Simulation summary

When a (11-20)-oriented surface of Al3GaN3P in P3m1 (t_film = 6.6 Å) is calculated with DFT (PBEsol) (remark: doubtful: it includes the strain energy of another functional's geometry), the surface energy is 1.05 J/m2.

We ran DFT (PBEsol) on a (110)-oriented surface of WP in I41md (t_film = 5.7 Å) and found that its DOS near E_F (about ±0.2 eV) is 0.793 states/eV per atom.